Formula, Space group, Case, Method, Result, expt.
NiMn, P4/mmm, -, LAK, computed E_g 0.00 eV, "NiMn (L1_0, P4/mmm): band gap 0 eV (a metal, no gap)"
Cs2NaI3, P-3m1, -, LAK, average volume per atom 49.4 Å³ per atom, -
SnSi5Ge6, P-4m2, -, r2SCAN meta-GGA, average volume per atom 22.5 Å³ per atom, -
ZrTiI8, C2, -0.5% biaxial strain in the (100) plane, r2SCAN+D3(BJ), longest I–X distance (X = first-shell neighbor) 3.027 angstrom; strain perpendicular to the (100) plane 0.179 %, -